Calculated properties

Within r2SCAN+rVV10, the etch step Br2(g) → Br (on 1 Ge) + Br (on 1 O) (Br2 breaking its Br-Br bond) on pristine (110) facet of rutile-phase GeO2 (1.07 nm² surface cell) (remark: may be too low, as electrons may enter the slab's coarsely sampled conduction band; sensitive to the slab's thickness; charges from the smooth valence density) is found to have a q_Bader(reacting Ge) at the TS of 2.34 e and a q_Bader(reacting O) at the TS of -1.03 e.